Calculated properties

PuFe2Si2 (I4/mmm, tetragonal)
functional: PBEsol
remark: not the ground state
heat of formation: -0.6 eV per atom

Hf3S4Te2 (P-3m1, trigonal)
functional: LDA
remark: doubtful: it includes the strain energy of another functional's geometry
heat of formation: -1.4 eV per atom

WRu2Zn (P4/mmm, tetragonal)
functional: HSE06
compression modulus: 245 GPa

Zr4Ti4Ag3Au (I4mm, tetragonal)
functional: r²SCAN+SOC
DOS within ~0.4 eV of EF: 0.800 states/eV per atom

Mn2Fe5Ga (I4/mmm, tetragonal)
functional: PBEsol
DOS within ~0.2 eV of EF: 1.247 states/eV per atom
spin polarization around the Fermi energy: 25.31 %
arithmetic mean of the Voigt and Reuss shear moduli: 76.24 GPa
E_VRH: 202.1 GPa
second-order elastic constant C11: 338.5 GPa
second-order elastic constant C12: 56.55 GPa

Y2Zn17 (R-3m, rhombohedral)
functional: MS-B86bl
DOS within ~0.4 eV of EF: 0.229 states/eV per atom

Pd2PtZn2O8 (C2/m, monoclinic)
functional: r²SCAN
computed direct band gap: 1.342 eV

Sr4MgO5 (I4/m, tetragonal)
functional: PBEsol
compression modulus: 98 GPa